Calculations on tetragonal CrCoGa4 (P4/mmm) with r2SCAN yield a maximum atomic magnetic moment μ_max of 3.09 μB, a volume magnetization μ_0M of 0.00 T, an abs(P(E_F)) of 0.00 % and an energy of the lowest non-ferromagnetic order relative to the ferromagnetic state of -93 meV per magnetic atom.
With r2SCAN, we obtain for monoclinic Y2MnNiSi2 (P2_1/m) a maximum atomic magnetic moment μ_max of 3.60 μB, a volume magnetization μ_0M of 0.00 T, an abs(P(E_F)) of 0.00 % and an energy of the lowest non-ferromagnetic order relative to the ferromagnetic state of -128 meV per magnetic atom.
With r2SCAN+U, we obtain for triclinic CuCoB2O5 (P-1) a maximum atomic magnetic moment μ_max of 2.62 μB, a volume magnetization μ_0M of 0.00 T and an energy of the lowest non-ferromagnetic order relative to the ferromagnetic state of -4 meV per magnetic atom.
With r2SCAN, we obtain for triclinic Sc2MoO5 (P1) a maximum atomic magnetic moment μ_max of 1.26 μB, a volume magnetization μ_0M of 0.25 T and an energy of the lowest non-ferromagnetic order relative to the ferromagnetic state of 3 meV per magnetic atom.